Computed values

2×1-reconstructed clean Ge(001), reaction P(SiH3)3(g) → P(SiH3)2* + SiH3* (dissociative adsorption; the two halves go to facing atoms of two dimer rows) at whichever two nearby dimer atoms give the lowest path (bare Ge and bare Ge), 2.56 nm² supercell; r2SCAN+rVV10; zero-point vibrational energy (ZPVE) correction to the barrier height, measured from the adsorbed state 0.00 eV; zero-point vibrational energy (ZPVE) correction to the TS energy, relative to the separated reactants 0.01 eV; zero-point vibrational contribution to ΔE_ads in the pre-reaction state 0.01 eV; zero-point energy correction to the reaction energy from the separated reactants to the product 0.01 eV
polar orthorhombic (Pca21) Hf0.5Zr0.5O2 with Y on 12.5% of the cation sites and F on 6.25% of the anion sites, fully relaxed, one Hf14Zr14Y4O60F4 special quasirandom structure (SQS), single-domain, x_1 along the long axis and x_3 along P, with P referenced to fluorite; PBEsol (remark: not checked against measurements); elastic tensor component C44 79 GPa; elastic tensor component C55 78 GPa; elastic tensor component C66 110 GPa
(001)-oriented polar orthorhombic Hf0.5Zr0.5O2 (space group Pca2_1) between short-circuited (110)-oriented tungsten electrodes, 8 cation planes thick, ordered alloy, bcc W strained to fit the film, abrupt single-domain model, polarization counted from cubic fluorite, with Ta in place of the metal of the electrode's first plane at its top interface, at the bottom electrode; r2SCAN+rVV10 (remark: this method missed its lab check; includes any change in the interface's bonding); switching-induced shift of the electron injection barrier (P away from minus toward the electrode) -0.54 eV; screening length λ_eff -0.041 angstrom
HfN [Fm-3m, No. 225], interstitial bromine, lowest-energy site, kick-out configuration with Br on the N site, Br coordinated by 4 N and 6 Hf, host N displaced from lattice sites, Br referenced to Br2 gas; RPBE on rescaled r2SCAN geometries (remark: not checked against measurements; the small cell strains the interstitial, raising its energy); solution energy without ZPE correction 9.93 eV; zero-point-corrected dissolution energy (zero-point term from r²SCAN) 9.97 eV
hexagonal La2O3, copper-for-lanthanum substitution, growth conditions chosen to minimise the dopant's formation energy, chemical potentials of -0.62 eV (Cu) and -7.53 eV (La) referenced to the elements; r2SCAN with HSE06 band edges (remark: not converged with the cell's size; not checked against measurements); formation energy at the VBM for charge state +4 -1.67 eV
hydroxylated α-Al2O3(0001) termination with 15.3 μ-OH/nm², Ir atom (in a molecule with no bond to the surface; bonded to 6 O) of intact adsorbed Ir(acac)3, 0.73 nm⁻² coverage; HSE06 ΔSCF on r2SCAN+rVV10 geometries (remark: not checked against measurements; less sure for a transition metal in a compound); core-level Ir 4f7/2 binding-energy shift (relative to Ir bonded to 6 O in gaseous Ir(acac)3) -0.44 eV
bare θ-TaN(0001), ending in Ta, surface Ta atom (bonded to 3 N, and to 2 C and 2 O of the adsorbate; 0.1 Å above the adsorbate-free surface's top heavy atom) beside reacted Mo(CO)6 (split into C5MoO5 (on Ta) and CO (on Ta)), coverage 1.12 per nm²; RPBE ΔSCF on r2SCAN+rVV10 geometries (remark: its lab check passed, but had no case like this; the surface is metastable, as it has a lower form; its calibration, in a metal, may not carry over; other products may be lower); EB(Ta 4f7/2) (EF = 0, calibrated to one experimental line) 23.17 eV
Nb2N [P-31m, No. 162], solute Mn atoms, Δμi ≤ 0 and vacancy E_f ≥ 0 as the only bounds on the rich limits, no limits from other compounds; optB86b-vdW on r2SCAN geometries (remark: the same calculation in r2SCAN missed its lab check); activation energy for Nb-vacancy-mediated diffusion at equilibrium under Nb-rich conditions, referenced to the most stable site 5.43 eV; Q (V_Nb mechanism, equilibrium, N-rich, from the most stable site) 3.85 eV
reaction Al(hfac)I* → AlI* + hfac* on Al/Cu-terminated θ-CuAl2(101), hfac: hexafluoroacetylacetonate; harmonic transition-state theory on RPBE//rev-vdW-DF2 (remark: the surface itself rearranges); log10 of the forward rate constant in s⁻¹ at 200 °C 0.3; log10 of the forward rate constant in s⁻¹ at 300 °C 2.7; log10 of the forward rate constant in s⁻¹ at 400 °C 4.3; 300 °C reverse rate constant per site at unit coverages, log10(k/s⁻¹) 10.5
SiH2I2 on the bare (110) surface of rutile TiO2, coverage 0.87 × 10¹⁴ cm⁻², molecular state; rev-vdW-DF2//r2SCAN+rVV10 (remark: not checked against measurements; depends on the slab's thickness; at best metastable, as a reacted form is lower in r2SCAN+rVV10); electronic adsorption energy ΔE_ads, exothermic negative -0.76 eV
CH3O adsorbed on I-precovered Mo(321) with 5.4 I atoms per nm², supercell area of 1.11 nm²; optB88-vdW//rev-vdW-DF2 (remark: the same calculation in rev-vdW-DF2 missed its lab check on clean surfaces); formation energy (gas-phase references: CH4, H2O, H2) -0.17 eV; ΔE_ads relative to the clean surface (positive = weaker adsorption) 0.76 eV
amorphous indium zinc oxide with an atomic In:Zn ratio of 1:3, Zn atom (bonded to 4 O at 1.87 to 2.07 Å), pristine structure from quench run 7; LAK on r2SCAN geometries (remark: such values missed their lab check; a learned potential made the glass); C_Q(⁶⁷Zn) -22.2 MHz
w-AlN, antisite aluminum on the nitrogen sublattice, total magnetization (μB): 1 for q = -1, 0 for q = -2; DD-r2SCAN (remark: such values missed their lab check); vertical PL energy, conduction band electron captured by the defect at q = -1 0.68 eV; vertical photoionization energy for electron emission from charge state -2 2.07 eV; vertical emission energy for radiative hole capture at charge state -2 4.58 eV; vertical optical ionization energy, hole to the valence band, initial charge state -1 5.97 eV
gas-phase reaction Ru(dmpd)2 + SiH(NH2)3 → RuH(dmpd) + Si(NH2)3(CH(C(CH2)(CH3))2), second reactant: a molecular model of a hydride on nitride; surface modeled: silicon nitride; dmpd: 2,4-dimethylpentadienyl; r2SCAN-D4//ωB97X-D3(BJ) (remark: not checked against measurements; the saddle lies below the separated products; another of the model's groups binds in the highest saddle, which may lie too low); ΔH‡ (298 K, singlet path, vs. separated reactants) 158.0 kJ/mol
amorphous phase of InGaZnO4 (3 K/ps quench), Zn atom (bonded to 3 O; to 4 O without the defect; 1.52 Å from the defect) at an O vacancy (charge 0; the missing O was bonded to 1 In, 1 Ga and 1 Zn; nearest metals Zn at 1.5 Å, In at 1.6 Å, Ga at 2.6 Å, Ga at 3.3 Å and In at 3.7 Å); HSE06 on r2SCAN geometries (remark: such values missed their lab check; a learned potential made the glass); C_Q(⁶⁷Zn) 26.6 MHz
hydroxylated α-cristobalite SiO2(101) (single silanols, 4.9 OH/nm²), band of the symmetric Hf-Cl stretch of Cl bonded to Hf (mixed with the skeletal bend at Hf bonded to three Cl and three O; one mode per cell) at the reacting site after the step Ta-O-H* + HfCl4 → Ta-O-HfCl3* + HCl (earlier: TaCl5 binds at O-H and loses Cl as HCl, then H2O replaces the grafted group's Cl with OH, releasing HCl (four times)), 1.6 nm² surface cell; PBEsol (remark: such values missed their lab check in r2SCAN+rVV10; the product may have lower forms; less sure, as it couples to atoms that were held); ν̃_harm 330 cm-1
clean (110)-oriented RuAl surface, N atom (bonded to 2 C and Hf) of intact adsorbed HfCp(NMe2)3, 1.00 nm⁻² coverage; r2SCAN ΔSCF on r2SCAN+rVV10 geometries (remark: not checked against measurements; partly dissociated, with a bond stretched by over 18%; at best metastable, as a reacted form is lower; the hole is probably overscreened in this small cell; a charge-transfer final state, so the main line may lie higher); core-level N 1s binding-energy shift (relative to N bonded to 2 C and Hf in gaseous HfCp(NMe2)3, a mean over 3 such atoms, after adding the adsorbate-free surface's work function) -0.28 eV; final-state (screening) part of the N 1s shift (relative to N bonded to 2 C and Hf in gaseous HfCp(NMe2)3, a mean over 3 such atoms, after adding the adsorbate-free surface's work function) -1.49 eV
monoclinic ZrO2 [P21/c, No. 14], chlorine-for-oxygen substitution paired with a niobium-for-zirconium substitution, charge +1, spin 1/2, on the O site with 3 Zr at a mean 2.09 Å, about C1 symmetry, nucleus: Zr with 7 O at 2.04 to 2.26 Å, 3.35 Å from the atom with the most spin; PBEsol on HSE06 geometries (remark: hardly checked against measurements for such a metal; the isotropic part is numerically unsure by about 3 MHz; the isotropic part lacks core polarization); ⁹¹Zr Fermi contact term A_iso -12.9 MHz
homogeneous gas reaction in which SiHBr3 and AlH3 swap ligands to yield SiH2Br2 and AlH2Br; transition-state theory with Eckart tunneling on CCSD(T)//ωB97X-D3(BJ) (remark: not checked against measurements; overstated, as the saddle lies below the reactants; its basis overbinds saddles with such heavy atoms, so the barrier is probably too low); log₁₀[k∞(100 °C)/(cm³ molec⁻¹ s⁻¹)] -15.3; log₁₀[k∞(200 °C)/(cm³ molec⁻¹ s⁻¹)] -14.9; log₁₀[k∞(300 °C)/(cm³ molec⁻¹ s⁻¹)] -14.7; log₁₀[k∞(400 °C)/(cm³ molec⁻¹ s⁻¹)] -14.5
amorphous In-Ga oxide (In:Ga = 2:1), O atom (bonded to 4 In; 3.90 Å from the defect) at interstitial H (charge +1; as a hydroxyl; nearest metals In at 2.3 Å, In at 2.5 Å, In at 2.8 Å, In at 2.8 Å and In at 2.8 Å); r²SCAN (remark: such values missed their lab check; a learned potential made the glass); nuclear quadrupole coupling constant C_Q of ¹⁷O -3.44 MHz; asymmetry ηQ of the quadrupole coupling tensor 0.79
diamond (C), substitutional beryllium atom paired with a substitutional sulfur atom, charge -1, spin 1/2, about Cs symmetry, nucleus: S with 3 C at 1.70 to 1.78 Å and 1 Be at 1.76 Å, part of the defect and with the most spin; HSE06; ³³S nuclear quadrupole coupling constant 24.9 MHz; asymmetry of the EFG tensor 0.86; spin density integrated over the atom's Voronoi cell 0.283 electrons; integrated s spin density inside the atomic PAW sphere 0.007 electrons; local p-channel spin population (PAW-sphere projection) 0.129 electrons; d-orbital spin population in the atom's PAW sphere 0.087 electrons
solid Os(C8H10O)(acac)2 (C8H10O has SMILES C1=CC2CC=CC(C1)O2), P-1 molecular solid, 2 f.u. in each primitive cell, hypothetical packing borrowed from the analogous ruthenium compound; rev-vdW-DF2; ρ_calc 2.047 g cm⁻³; lowest zone-centre optical phonon wavenumber 21 cm-1
amorphous indium zinc oxide with an atomic In:Zn ratio of 1:1, O atom (bonded to 2 In and 2 Zn; 3.14 Å from the defect) at an O vacancy with one H 2.2 Å away (charge -1; as H on metal; the missing O was bonded to 2 In and 1 Zn; the metals nearest to the vacant site are Zn at 1.7 Å, In at 1.7 Å, In at 1.9 Å, Zn at 3.1 Å and Zn at 3.5 Å); LAK on r2SCAN geometries (remark: such values missed their lab check; a learned potential made the glass; it may ionize in a larger cell; metals trap two of the electrons, and in HSE06 such forms are almost never as stable as charge +1); nuclear quadrupole coupling constant C_Q of ¹⁷O -2.81 MHz
cubic Y2O3 [Ia-3], Mn migration by the interstitial mechanism, path: the lowest for long-range travel, charge +3; HSE06 (remark: depends on the cell's size; a rival form or path lies close; the supercell may bias an open shell's anisotropy; not checked against measurements); dE_m/dε for in-plane biaxial strain, (001) plane (ε > 0 in tension, min. over orientations) -125 meV/%; strain derivative of the migration barrier for biaxial strain in the (001) plane (tensile positive), maximum over orientations 168 meV/%; minimum strain derivative of the migration barrier over orientations, uniaxial stress along [110] (tensile strain positive) -133 meV/%; maximum strain derivative of the migration barrier over orientations, uniaxial stress along [110] (tensile strain positive) 149 meV/%
polar Pca2₁ phase of HfO2 with 6.25 cat.% Nd and compensating vacancies on 1.56% of O sites, (111) film, εxx = εyy = +2%, single SQS cell (Hf30Nd2O63), lowest unconstrained switching pathway found, 32 f.u. switched; r2SCAN+rVV10 (remark: 4f levels left out); V/N_cation at the transition state 34.17 Å3; calculated band gap (at the transition state) 3.99 eV
unmodified aluminum (111), ordered monolayer of the carboxylic acid C13H26O2 (R-COOH → RCOO* + ½ H2, R = dodecyl), surface density 4.84 molecules per nm², 1 in each cell; rev-vdW-DF2 (remark: not checked against measurements); work function of the unfunctionalized surface 4.32 eV
inward diffusion of B at the Al-terminated γ-TiAl(110) surface, indices of the four-atom cell, 1.5 B atoms/nm², from its most stable site on the surface to that up to 2.15 Å deep; RPBE + harmonic transition-state theory on rescaled rev-vdW-DF2 geometries and vibrations (remark: not checked against measurements); log₁₀ k (T = 200 °C, k in s⁻¹) 1.5; log₁₀ k (T = 300 °C, k in s⁻¹) 3.5; log₁₀ k (T = 400 °C, k in s⁻¹) 4.9
breakdown of CH3C(C)(CH2)NH2 already adsorbed on platinum (111) into CH3C(CH2)NH2* and adsorbed C; harmonic transition-state theory on rev-vdW-DF2 (remark: this method missed its lab check on barriers); log10 of the forward rate constant in s⁻¹ at 200 °C 8.0; log10 of the forward rate constant in s⁻¹ at 300 °C 9.1; log10 of the forward rate constant in s⁻¹ at 400 °C 9.9; 300 °C reverse rate constant per site at unit coverages, log10(k/s⁻¹) 4.6
clean GaN:Mg (10-10) (one Mg on the closest like outermost-layer site not bonded to the site of interest), reaction NH3(g) → NH2* + H* (dissociative adsorption; NH2 goes to the Ga atom and H to the N atom) at two bonded surface atoms (bare Ga and bare N), 1.32 nm² supercell; HSE06-D3(BJ)//r2SCAN+rVV10 (remark: r2SCAN+rVV10 missed its lab check on barriers; the adsorbed state is at another site); activation energy from the adsorbed state 0.91 eV
clean silicon (111) surface with a 2×2 array of adatoms, reaction GeH3SiH3(g) → GeH2SiH3* + H* (dissociative adsorption; GeH2SiH3 goes to the Si adatom and H to the Si rest atom) at an adatom and the nearest rest atom (bare Si and bare Si), 1.54 nm² supercell; RPBE//r2SCAN+rVV10 (remark: not checked against measurements); binding energy before reaction (negative if bound) 0.17 eV; reaction energy ΔE, separated reactants → product -1.50 eV
polar tetragonal (P4mm) PbZr0.5Ti0.5O3(001) slab between the (001) faces of two short-circuited chromium electrodes, 16 cation planes thick, ending in (Zr,Ti)O2 below and PbO above, ordered alloy, bcc Cr strained to fit the film, abrupt single-domain model, polarized away from the top interface; PBEsol with a finer k-mesh on r2SCAN+rVV10 geometries (remark: the same calculation in HSE06 missed its lab check; sensitive to spin; carriers spilled into the film in r2SCAN+rVV10, so barriers and fields reflect a pinned band edge, not the interface; electrons in the film probably pin an interface's barrier); conduction-band offset from the electrode Fermi level (P away from the interface) 0.22 eV; φBn at the interface where P points from the film into the electrode -0.02 eV; hole Schottky barrier height with polarization pointing away from the interface 2.18 eV; hole injection barrier at the electrode to which the polarization points 2.42 eV
splitting of SiHCH3* into CH3* + SiH* on the mixed cobalt/silicon-terminated CoSi2(110) surface; r2SCAN+rVV10//rev-vdW-DF2 (remark: the same calculation in rev-vdW-DF2 missed its lab check); barrier height from the adsorbed reactant to the transition state 1.03 eV